Computed values

| crystal | case | functional | remark | intrinsic-atomic-orbital (IAO) charge of C (ground state) [e] |
|---|---|---|---|---|
| SiO2 on 4H-SiC(11-20) | added C atom (bonded to 1 C at 1.31 Å and 2 Si at 1.83 Å; 7.3 Å into the 4H-SiC from the interface) at interstitial C (charge +1; spin moment 1 μB; 7.3 Å into the 4H-SiC from the interface) in a stack | hybrid DFT (HSE06) | one small model of the interface | -0.49 |